Calculated properties

At the PBEsol level, Sr2VSnS6 (P-3m1) (pressurized to 4.5 GPa) shows a magnetic moment of 0.1 μ_B/atom.
At the PBE+U level, Eu2AuIn3 (Cmcm) shows a magnetic moment of 0.0 μ_B/atom.
At the PBE+U level, AgFeF4 (Cmmm) (-1.5% strain applied along the [100] axis) shows a magnetic moment of 0.0 μ_B/atom.
According to HSE06, CuCrS2 (R3m) (+1% biaxial strain in the (0001) plane) has a magnetic moment of 0.8 μ_B/atom.
According to revPBE, Ni (Fm-3m) has a magnetic moment of 0.6 μ_B/atom. Experiment gives it a saturation moment per atom of 0.606 μB (extrapolated to 0 K).
At the PBE level, CsFe2SiAs (I4mm) shows a magnetic moment of 0.5 μ_B/atom.
According to revPBE, GaFe3O6 (R3) has a magnetic moment of 0.5 μ_B/atom.
According to PBEsol, BaCaCr2O6 (P4/mmm) (under biaxial strain of -1% in the (001) plane) (remark: not the ground state; doubtful) has a magnetic moment of 0.4 μ_B/atom.
According to r2SCAN, Ca2ScFe3O8 (P4/mmm) has a magnetic moment of 0.0 μ_B/atom.
According to PBE, Sr2TiRuO6 (P4/mmm) (using the Ba2TiRuO6 cell parameters) has a magnetic moment of 0.0 μ_B/atom.
At the PBEsol level, Co2Rh (I4/mcm) shows a magnetic moment of 1.3 μ_B/atom.
According to r2SCAN, Li2Co3BiO8 (R-3m) has a magnetic moment of 0.0 μ_B/atom.